formula & system & functional & remark & result \\
\hline
gaseous SiHCl2Br⁻ & doublet, anion of: bromodichlorosilane & ωB97X-D3(BJ) & - & Hirshfeld charge q(Si) 0.10 e; Hirshfeld charge q(H) -0.10 e; least positive Hirshfeld partial charge among the chlorine atoms -0.34 e; highest q_Hirshfeld among the Cl atoms -0.25 e; Hirshfeld charge q(Br) -0.41 e; Si Hirshfeld spin population 0.54 \\
N dangling bond (backed by two Si) with added H near the interface of SiO2 on Si3N4 & 6.0 Å from interface 2 on the amorphous Si3N4 side & HISS & one site in one model; shallow levels aren't counted; a lower structure may be missing & thermodynamically stable charge state for all Fermi levels in the gap of amorphous Si3N4 0.00 e \\
silicon & Pd_Si–H_i pair, charge 0, spin 1/2, about C1 symmetry, nucleus: Si with 4 Si at 2.35 to 2.36 Å, 3.85 Å from the atom with the most spin & HSE06 hybrid DFT & - & net spin within the atom's Voronoi cell 0.026 electrons; s-projected spin magnetization within the atom's PAW sphere 0.002 electrons; spin-up minus spin-down p occupation in the atom's PAW sphere 0.011 electrons; d-orbital spin population in the atom's PAW sphere 0.001 electrons \\
Si-doped GaAs (F-43m, 6.9×10²⁰ cm⁻³, 3.12% of Ga sites substituted) & without spin-orbit coupling, periodic arrangement of neutral dopant atoms, undoped bulk r2SCAN cell dimensions & LAK on r2SCAN geometries & not checked against measurements & Fermi level relative to the conduction band minimum in the rigid-band model of the undoped host with the same number of electrons 0.593 eV; DOS(E_F) of the pristine host under equivalent rigid-band electron doping 4.2e+21 per eV per cm³ \\
Cu2O(100) model of the Cu native oxide, with 5.6 bridging OH sites per nm² & H2O adsorbed on a full inhibitor layer of butanethiol (bound by BuSH + OH* → C4H9S* + H2O; 5.6 per nm²), 1.43 nm² surface unit cell & transition-state theory on rev-vdW-DF2//r2SCAN+rVV10 & r2SCAN+rVV10 missed its lab check on layers' densities and losses & Arrhenius desorption activation energy of the intact molecule at 250 °C 0.01 eV; log10 of the molecular desorption rate constant in s⁻¹ at 250 °C 13.0; log10 of the molecular desorption rate constant in s⁻¹ at 350 °C 13.0; log10 of the molecular desorption rate constant in s⁻¹ at 450 °C 13.0 \\
Mn + W system (two neutral atoms in free space) & most stable electronic state found, E = 0 for the dissociated atoms & scalar-relativistic LDA & not checked against measurements; lacks spin-orbit coupling, which matters here & interaction potential at an internuclear distance of 1.6 Å -2.224 eV; interaction potential at an internuclear distance of 1.8 Å -4.045 eV; interaction potential at an internuclear distance of 2 Å -3.939 eV \\
the reaction AlCl2F* → AlCl2* + F* on Al-terminated γ-TiAl(110) & - & RPBE//rev-vdW-DF2 & - & forward barrier E_a,fwd, referenced to the adsorbed reactant 0.55 eV; transition-state energy relative to the gas-phase reactant -0.85 eV \\
wurtzite GaN with Lu on 16.7% of the cation sites & (0001) film at +3% biaxial strain, one quasi-random Ga40Lu8N48 cell, lowest unconstrained path found for polarization reversal in 48 formula units & r2SCAN meta-GGA & not checked against measurements & energy barrier to polarisation reversal, ΔE_b 77.1 meV per formula unit \\
Si40O70 model of amorphous SiOₓ with x = 1.75 & reaction Si-Si + H2O → Si-OH + H-Si of one molecule with one Si-Si bond, at one 2.29 Å bond picked for a low transition state and as typical, with the attacked Si bonded to 3 O and 1 Si, and the leaving Si to 3 O and 1 Si at angles of 100°, 109° and 120° to the bond & r2SCAN+rVV10 & barely checked against measurements; the glass is a bond-switching model; other bonds change too; probably about 0.2 eV too low, to judge by coupled cluster on molecules & reaction barrier measured from the free molecule and the empty glass 1.65 eV; activation energy relative to the molecule's lowest-energy state next to the bond 1.47 eV \\
diamond (carbon) & As_C center, ground-state structure at each charge state q & HSE06 hybrid DFT & - & charge-state transition level (+/0) referenced to the VBM 5.17 eV; pressure coefficient of ε(+1/0) − E_V 5 meV/GPa; d[E_C − ε(+1/0)]/dP 1 meV/GPa \\
a-Ga-Zn-O (cation ratio Ga:Zn = 1:2) & Ga atom (neighbours O at 1.84, 1.85 and 1.89 Å; nearest metal Zn at 2.61 Å; 1.78 Å from the defect) with the most spin in its sphere at an O vacancy (charge +1; the missing O was bonded to 1 Ga and 2 Zn; nearest metals Zn at 1.6 Å, Ga at 1.8 Å, Zn at 2.4 Å, Ga at 3.2 Å and Zn at 3.4 Å) & r2SCAN meta-GGA & not checked against measurements; a learned potential made the glass; this method's Ga and In couplings were 30 to 70% too small in two measured radicals; the isotropic part lacks core polarization; this form is never the stable one in HSE06 & a_iso for ⁶⁹Ga 1314 MHz; ⁶⁹Ga principal HFCC (smallest in magnitude) 1250 MHz; principal ⁶⁹Ga HFCC (middle in magnitude) 1255 MHz; largest-magnitude principal value of the ⁶⁹Ga hyperfine tensor 1438 MHz \\
amorphous Ga2O3 (a-Ga2O3) & Ga atom (bonded to 5 O at 1.88 to 2.01 Å) (the 3rd highest in coupling of 3 such), defect-free quenched configuration #3 & r2SCAN meta-GGA & such values missed their lab check; a learned potential made the glass & ⁷¹Ga QCC (C_Q) -12.5 MHz; η_Q 0.19 \\